DFT results

VCrB7C (No. 6) was studied in DFT-PBEsol, where its ΔHf equals -0.24 eV/atom. Within DFT (LDA), LaScAl2O6 (No. 121) (remark: doubtful: it includes the strain energy of another functional's geometry) is found to have a ΔHf of -3.53 eV/atom.